Calculated properties

compound, system, theory, remark, result
"BCl3/a-Al2O3, clean amorphous surface", "coverage 0.90 per nm², reacted: split into BCl2 (on Al and O) and Cl (on Al), 1 B-Cl bond opened", RPBE-D3//r²SCAN+rVV10, "not checked against measurements; one small patch, and a learned potential made the glass; other products may be lower", reactive adsorption energy from the gas (negative if exothermic) -2.77 eV
"vacancy-compensated Al-doped Zn0.67Mg0.33O in the layered hexagonal phase, kept flat, with 8.33% Al and 4.17% vacancies per cation site", "fully relaxed Zn26Mg16Al4O48 supercell, one special quasi-random structure", PBEsol, not checked against measurements, energy relative to the wurtzite phase 13.6 meV per formula unit
"SiH4* on F-precovered Ru(0001), 11.8 F nm⁻²", 1.02 nm² surface supercell, r²SCAN+rVV10//rev-vdW-DF2, the same calculation in rev-vdW-DF2 missed its lab check on clean surfaces, adsorption energy (negative if bound) -1.23 eV
As vacancy near the heterointerface of Al0.25Ga0.75As grown pseudomorphically on GaAs(001), "6.4 Å inside the GaAs layer from interface no. 1, 4-fold Ga coordination", HSE06, one site in one model, "net spin moment (charge state -1) 0.00 μB; shortest distance across the vacancy, Ga-Ga (charge state -1) 2.79 Å"